First-principles data

r2SCAN+rVV10 gives tetragonal CdSnAs2 (101)/chalcopyrite AgAlTe2 (101), coincidence cell 2 (remark: this method missed its lab check) a hole barrier from CdSnAs2 into AgAlTe2 of 0.42 eV and an electron barrier from AgAlTe2 into CdSnAs2 of -1.15 eV.
r2SCAN+rVV10 with HSE06 band edges gives an orthorhombic YGe3 (021)/rhombohedral CaSnF6 (01-12) Schottky contact (remark: this method failed a lab check: a barrier's change between two metals on one substrate) a Schottky barrier to the conduction band of 1.07 eV and a Schottky barrier to the valence band of 6.90 eV.
dielectric-dependent PBE0 gives amorphous Al0.9Sc0.1O1.5 on Ge (remark: a learned potential made the glass; this method failed its lab check) a calculated gate dielectric bandgap of 7.001 eV.
r2SCAN meta-GGA gives a Mn/a-ZrO2 stack (remark: a learned potential made the glass) a vacuum work function of the separated metal slab of 4.258 eV and an unrelaxed work of adhesion of 2.996 J m-2.
r2SCAN+rVV10 predicts that P213 FeSi(110) on F-43m AlP(110) has a work of separation W_sep of 2.09 J m-2, a shortest distance across the interface of 2.26 Å and an interfacial dipole energy of 0.87 eV.
r2SCAN+rVV10 predicts that the cubic YPt3 (110)/cubic Sc2O3 (110) interface (remark: this method failed a lab check: work of separation) has a work of separation W_sep of 1.57 J m-2.
r2SCAN+rVV10 gives the hexagonal AuSn (10-11)/hexagonal CdS (10-10) interface (remark: this method failed a lab check: work of separation) a work of separation W_sep of 0.95 J m-2.
r2SCAN+rVV10 with HSE06 band edges predicts that I4/mmm NbPd3(112) on Cmc21 Gd3GaO6(110) (remark: this method failed a lab check: a barrier's change between two metals on one substrate; 4f levels left out) has a Schottky barrier to the conduction band of 2.00 eV and a Schottky barrier to the valence band of 3.33 eV.
r2SCAN+rVV10 predicts that the orthorhombic BaGeO3 (001)/rhombohedral IrF3 (11-20) interface has a work of separation W_sep of 1.63 J m-2, a shortest distance across the interface of 2.06 Å and an interfacial dipole energy of -4.77 eV.
r2SCAN+rVV10 with HSE06 band edges predicts that I4/mcm W2B(101) on F-43m ZnS(110) (remark: this method failed a lab check: a barrier's change between two metals on one substrate) has a Schottky barrier to the conduction band of 1.21 eV and a Schottky barrier to the valence band of 2.19 eV.
r2SCAN with HSE06 band edges predicts that Er5Si3 on Si (001), with Se segregation (remark: this method failed its lab check; 4f levels left out) has a Schottky barrier to the conduction band of 0.30 eV and a Schottky barrier to the valence band of 0.82 eV.
r2SCAN+rVV10 with HSE06 band edges predicts that a tetragonal Nb5Te4 (110)/rhombohedral Ga2O3 (01-12) Schottky contact (remark: this method failed a lab check: a barrier's change between two metals on one substrate) has a Schottky barrier to the conduction band of 0.55 eV and a Schottky barrier to the valence band of 4.09 eV.
r2SCAN+rVV10 predicts that the C40 NbGe2 (10-10)/cubic NiAl (110) interface has a work of separation W_sep of 2.76 J m-2, a shortest distance across the interface of 2.33 Å and a Φ(NbGe2) − Φ(NiAl) of -1.09 eV.
r2SCAN+rVV10 gives the hexagonal Cr2AlC (0001)/hexagonal BaAgP (10-10) interface a shortest distance across the interface of 2.26 Å and an interfacial dipole energy of 1.19 eV.
r2SCAN+rVV10 predicts that the interface between Al (111) and CrB-structured TaB (101) has a work of separation W_sep of 3.26 J m-2, a work of adhesion (limited to the metal's work of cohesion) of 2.06 J m-2, a θc of 0 ° and a vertical distance across the interface of 1.68 Å.
r2SCAN meta-GGA gives InP covered by a-BaTiO3 (remark: a learned potential made the glass; this method failed its lab check) a gate dielectric density of 4.274 g cm⁻³ and an ion-clamped dielectric constant of the insulator of 3.422.